Calculated properties

According to HSE06@PBE, a two-dimensional (2D) nanosheet of MoS₂ (uniaxial strain of +1.6% in the sheet plane, transverse to the shortest primitive vector, no Poisson relaxation) has a VBM depth below vacuum of 6.1 eV.

At the RPBE level, a sheet of PtSe2 (-1% biaxial strain in its plane) shows a VBM depth below vacuum of 5.6 eV.

According to HSE06 hybrid DFT, a two-dimensional (2D) nanosheet of Ge₂SbAlS₅ (strained -0.8% along both in-plane axes) (remark: doubtful) has a VBM depth below vacuum of 4.8 eV.

At the WC level, a two-dimensional (2D) nanosheet of Hf₂TeSeS₂ (strained +1.5% along both in-plane axes) shows a VBM depth below vacuum of 5.7 eV.

At the vdW-DF-C09 level, a two-dimensional (2D) nanosheet of SrSbSe₂F shows a VBM depth below vacuum of 5.0 eV.

According to GGA-PBEsol, a two-dimensional (2D) nanosheet of InTe (lattice parameters set to InSe values) has a VBM depth below vacuum of 5.0 eV.

At the GGA-PBEsol level, a two-dimensional (2D) nanosheet of GeSe (strained +0.75% along both in-plane axes) shows a VBM depth below vacuum of 4.4 eV.

According to revTPSS, a two-dimensional (2D) nanosheet of GaSe has a VBM depth below vacuum of 5.9 eV.

At the PW91 level, a two-dimensional (2D) nanosheet of AuI shows a VBM depth below vacuum of 5.1 eV.

At the GGA-PBE level, a two-dimensional (2D) nanosheet of Mo₂SSe₃ (remark: doubtful) shows a VBM depth below vacuum of 5.6 eV.

At the r2SCAN meta-GGA level, a two-dimensional (2D) nanosheet of WS₂ shows a VBM depth below vacuum of 5.9 eV.

According to GGA-PBE, a two-dimensional (2D) nanosheet of MoSeTe (remark: doubtful) has a VBM depth below vacuum of 4.8 eV.

At the r2SCAN meta-GGA level, a two-dimensional (2D) nanosheet of GeP shows a VBM depth below vacuum of 5.9 eV.

At the HSE06@PBE level, a sheet of BiInSe3 (+0.8% biaxial strain in its plane) (remark: doubtful) shows a VBM depth below vacuum of 6.5 eV.

According to GGA-PBEsol, a two-dimensional (2D) nanosheet of PtZrSn₂S₄Se₄ (uniaxial strain of +3% in the sheet plane, transverse to the shortest primitive vector, no Poisson relaxation) has a VBM depth below vacuum of 5.9 eV.

According to DFT-LDA, a two-dimensional (2D) nanosheet of MoWTe₄ (strained +1.6% along both in-plane axes) has a VBM depth below vacuum of 5.1 eV.